Computed values

* reaction Al(N(CH3)2)2I* → Al(N(CH3)2)I* + N(CH3)2* on Al-terminated θ-CuAl2(001): RPBE//rev-vdW-DF2 activation energy (E$_{a}$) relative to the adsorbed reactant state 0.69 eV, E$_{a}$,app (from the gas-phase reactant) -0.63 eV